Simulation summary

Within PBEsol, the band of the O-H stretch of weakly hydrogen-bonded OH bonded to Si (one mode per cell) at the reacting site before the step O-Ru(C5H5)* + H2O + H2O → O-Ru(OH)* + CpH + H2O (earlier: RuCp2 binds at O-H and loses Cp as CpH) on α-cristobalite SiO2(101) with 4.9 single silanols per nm² (1.6 nm² cell) (remark: such values missed their lab check in r2SCAN+rVV10) is found to have a harmonic wavenumber of 3468 cm-1.